crystal & case & functional & remark & O K-edge absorption cross section at the 1st of 2 peaks [Mb] & O K-edge absorption cross section at the 2nd of 2 peaks [Mb] \\
\hline
a-InGaZnO (In:Ga:Zn = 4:1:1) & O atom (neighbours In at 2.09 Å (which has 6 O), In at 2.16 Å (5 O), In at 2.18 Å (5 O), In at 2.26 Å (7 O)), defect-free cell from quench 7, reconstructed into a lower-energy geometry, 1 eV spectral smearing, energy scale anchored to the experimental peak of ZnO & r²SCAN with half a core hole & not checked against measurements; a learned potential made the glass & 0.88 & 1.40 \\